Calculated properties

At the r2SCAN+rVV10 level, rutile TiO2 with 2 Er for Ti and 1 O vacancy in 12 formula units (lowest arrangement found, stress-free, space group Pm) (remark: not checked against measurements; the rutile cell can't hold a distortion that may lower it; its symmetry isn't settled) shows a mean bond length of Er of 2.204 Å, a shortest bond of Er of 2.166 Å, an effective coordination number of Er of 6, a largest displacement of Er from its ideal site of 0.16 Å, a mean bond length of Ti of 1.918 Å and a shortest bond of Ti of 1.740 Å.